First-principles data

formula	symmetry	functional	bulk modulus [GPa]
MnCoNi2B4	Pmm2	DFT (r2SCAN)	265